{"formula": "hafnon (HfSiO4)", "case": "Hf-site Sc", "xc": "DFT-r2SCAN", "net atomic charge of Sc from Bader analysis, defect charge state -1 [e]": 2.19}